Simulation summary

Crystal, Symmetry, Functional, Cell volume per atom [A^3/atom]
AgCuF6, R-3, r²SCAN, 12
Rh3NiGa2, P-3m1, MACE-MPA-0 (machine-learned potential), 14
CdHg3S3Se, P1, GGA-PBEsol, 26
LaFePtB2, F222, LDA, 14